Simulation summary

Within r²SCAN+rVV10 with HSE06 band edges, I-43d Bi4Si3O12(100) on Fm-3m SrTe(100) (remark: this method missed its lab check) is found to have a conduction offset (film less substrate) of -0.36 eV.